| Formula | Case | Theory | Remark | Result |
|---|---|---|---|---|
| Ge in place of one Si atom 0.7 Å below the Si/Ti-terminated TiSi(210) surface | axes b < c < a | BEEF-vdW on rescaled rev-vdW-DF2 geometries | the same calculation in rev-vdW-DF2 missed its lab check on pure metals | reaction energy ΔE for host + Ge(s) → Ge-substituted host + Si(s) 0.17 eV; E_segr from a like site at 5.0 Å depth to this site (negative if exothermic) -0.33 eV |
| In substituting for one Si atom in the top layer of the Ni/Si-terminated NiSi(010) surface | axes b < a < c | BEEF-vdW on rescaled rev-vdW-DF2 geometries | the same calculation in rev-vdW-DF2 missed its lab check on pure metals | ΔE for host + InH3(g) → host with In in place of one Si + 3/2 H2(g) + Si(s) -2.35 eV; E_segr from a like site at 5.0 Å depth to this site (negative if exothermic) -1.82 eV |